First-principles data

a-InGaZnO4, O atom (bonded to 2 In and 2 Zn; 3.11 Å from the defect) at an O vacancy holding two H (charge 0; as two H on metals; the missing O was bonded to 3 In and 1 Zn; nearest metals Zn at 1.9 Å, In at 2.2 Å, In at 2.2 Å, In at 2.3 Å and Zn at 3.0 Å) by HSE06 on r2SCAN geometries (remark: such values missed their lab check; a learned potential made the glass; the sign means little, as η is near 1) -> ¹⁷O quadrupolar coupling constant C_Q -1.93 MHz